{"formula": "tungsten mononitride (WN)", "sg": "Pm-3m", "case": "V_N–Cl complex, Cl with 4 W and 8 N neighbors", "xc": "PBEsol on rescaled r2SCAN geometries", "remark": "not checked against measurements; the lowest interstitial has a host atom off its site, which may take a high barrier to reach; in the undisturbed crystal it would dissolve less, bind to vacancies much more strongly and perhaps move faster", "interstitial Cl–vacancy binding energy without zero-point correction (positive = attractive) [eV]": 3.26, "zero-point-corrected vacancy binding energy E_bind of interstitial Cl (ZPE from r2SCAN, positive when binding is favorable) [eV]": 3.26}